DFT results

compound & space group & system & functional & result \\
\hline
EuSrO$_{2}$ (europium strontium oxide) & P2/m, No. 10 & +2.4% uniaxial deformation along [001] & PBE & lattice constant a 6.268 Å; lattice constant b 3.603 Å; lattice constant c 9.094 Å; density 6.587 g/cm³; mean distance to the nearest neighbour 2.556 Å; shortest distance from O to its first shell of neighbours 2.540 Å \\
FePtNi$_{6}$ intermetallic & Pmm2, No. 25 & +1% isotropic strain within the (001) plane & PBEsol & lattice constant a 4.119 Å; lattice constant b 5.084 Å; lattice constant c 4.307 Å; density 11.10 g/cm³; mean distance to the nearest neighbour 2.477 Å; shortest distance from Fe to its first shell of neighbours 2.470 Å \\